## HfPdAu (space group P4/nmm)
r²SCAN results
bare Drude plasma energy: 4.19 eV
minimum Drude plasma frequency over polarization directions: 3.69 eV
lowest plasmon frequency: 11.39 eV
solar energy absorption of an opaque layer: 55 %
visible light transmittance of a 10 nm film: 30 %
spectral extent of optical hyperbolicity: 0.00 eV

## Sc₂NiAs₂ (space group P6₃/mmc)
r²SCAN results
Im ε_inter at ħω = 3 eV: 12
Im ε_inter at ħω = 5 eV: 9.2

## Cs2NaAs (space group P63/mmc)
r2SCAN+rVV10 results
basal-plane hole effective mass: 3.3 m₀
hole mass parallel to the c-axis: 8.9 m₀

## Zr₄Ru₃Cu (space group Pmmm)
r²SCAN results
C44: 41.2 GPa
C55: 62.8 GPa
C66: 64.2 GPa